r2SCAN on HSE06 geometries run on sapphire (Al2O3), C interstitial defect, charge +1, spin 1/2, about C1 symmetry, nucleus: Al with 6 O at 1.84 to 2.03 Å, 2.5 Å from the atom with the most spin (remark: this charge is never the stable one; the isotropic part lacks core polarization) finished: isotropic hyperfine parameter a for ²⁷Al = 19.2 MHz, b(²⁷Al) = (A_∥ − A_iso)/2 = 1.46 MHz
HSE06 run on AlN (aluminum nitride), H interstitial defect paired with an Al vacancy, charge +1, spin 3/2, about Cs symmetry, nucleus: Al with 4 N at 1.87 to 1.88 Å, 1.88 Å from the atom with the most spin, mean of 2 alike, the higher in isotropic coupling's size of 2 such (remark: a state with opposed spins is lower; the ground state is unsure; the isotropic part lacks core polarization) finished: isotropic hyperfine parameter a for ²⁷Al = -9.50 MHz, b(²⁷Al) = (A_∥ − A_iso)/2 = 0.37 MHz